DFT results

ZrSnTe4, 2D sheet; WC; density of states within about 0.2 eV of the Fermi energy 0.357 states/eV per atom
Ti3Ta2Cu5 in P3m1; r2SCAN; formation enthalpy 0.19 eV/atom
Pb3Zn3S5Se in P3m1; LDA; hole effective mass (harmonic mean over directions) 0.575 m_e
ordered AlSe0.5S0.5 in R3m; PBE+D3(BJ); D_calc 2.983 g/cm^3; avg. NN distance rNN 2.385 Å; cell parameter a 3.641 Å; average Al-site bond length (4 nearest neighbors) 2.431 Å
RuMoN2 in R-3m; PBEsol (remark: without LO-TO splitting); highest phonon wavenumber at q = 0 (without LO–TO splitting) 502 cm^-1
Ba3SnTi2O9 in P4/mmm, at 16 gigapascals; HSE06; computed Eg (direct) 3.525 eV
HfSiO4 in P21; PBEsol; computed band gap 4.78 eV [expt.: HfSiO4 (amorphous): band gap 6.0 eV]
TiVFe2 in P4/mmm; PBEsol; cell parameter a 2.865 Å; lattice constant c 5.791 Å; D_calc 7.356 g/cm^3; avg. NN distance rNN 2.473 Å; shortest bond length from Fe to its first coordination sphere 2.456 Å; largest Fe–ligand distance in the first coordination shell 3.012 Å
Ru7Co in Pmmm, biaxially strained by +1.6% in the (001) plane; PBE; mean atomic volume 13.8 A^3/atom
ZrTa2TiSi4 in Pmm2; revPBE; density of states within about 0.2 eV of the Fermi energy 0.530 states/eV per atom
In2Te5 in I4/m; LDA; computed Eg (direct) 0.825 eV
SnGe2S3 in P4/mmm; r2SCAN; mean atomic volume 21.4 A^3/atom
ordered GaTe0.5Se0.5 in R3m; PBE+D3(BJ); lowest ω_opt(Γ) (< 0 if imaginary) 49.38 cm^-1
LaSb3O8 in Cm, lattice parameters set to LaBi3O8 values; PBEsol; avg. NN distance rNN 2.055 Å; average first-shell bond length around the Sb site 2.195 Å
Pb2CdCl6 in P3m1; LDA; computed band gap 2.46 eV
ordered MoSe0.75Te1.25 in P3m1; rev-vdW-DF2; CBM effective mass 0.59 m_e